[PET-OMat-S (machine-learned potential)] SmOs2 in P63/mmc, (10-10) surface, 13.7 Å film: surface energy = 1.56 J/m²
[r2SCAN+rVV10] mullite-type Bi2Fe4O9, magnesium substituting for bismuth, 1 in 4 (remark: not the ground state): net spin moment of the cell = 39 μB, largest spin moment on one atom = 4.033 μB
[DFT (PBEsol)] Ba2In2O5 in C2/c, neutral indium vacancy defect, 36-atom cell: net spin moment of the cell = 3 μB, largest spin moment on one atom = 0.614 μB
[HSEsol] HfTiZn2 in Fm-3m, gold substituting for zinc, 1 in 16: density of states within about 0.4 eV of the Fermi level = 0.436 states/eV per atom
[PET-OMat-S (machine-learned potential)] Nb3TaCo4Si4 in Pmm2: highest zone-centre vibration of the computed cell = 406.2 cm⁻¹
[r2SCAN meta-GGA] Pt2Te3 in C2/m, Al substituting for Pt (next to 3 Pt and 3 Te), 1 in 12: density of states within about 0.4 eV of the Fermi level = 0.338 states/eV per atom
[SOGGA] Sr2Pt3Ga4Sn in P-4m2, neutral gallium vacancy defect (site 1 of 3), 30-atom cell, from the pure elements (remark: doubtful: it includes the strain energy of another functional's geometry): formation energy = 2.17 eV
[DFT (PBEsol)] Ba3ScBi2O9 in P-3m1, neutral barium vacancy defect (site 2 of 2), 30-atom cell: density of states within about 0.4 eV of the Fermi level = 0.185 states/eV per atom
[r2SCAN meta-GGA] V7Pd in I4/mmm, gold substituting for palladium, 1 in 4: lattice constant a = 4.228 Å, lattice constant c = 12.02 Å, mean distance from the doped site to its 8 nearest neighbours = 2.656 Å, change in volume per atom = 0.558 %
[r2SCAN meta-GGA] Ta3Mo5 in R3m, neutral tantalum vacancy defect (next to 4 Mo and 4 Ta), 32-atom cell: density of states within about 0.4 eV of the Fermi level = 0.651 states/eV per atom
[HSE06 hybrid DFT] HfAuCuIn, slab model of the (110) surface, about 9 Å thick, with Zn for the outermost Cu: calculated band gap = 0.00 eV
[HISS] Pd7Ag5 in Pmm2, platinum substituting for palladium (site 1 of 5), 1 in 21: density of states within about 0.4 eV of the Fermi level = 0.425 states/eV per atom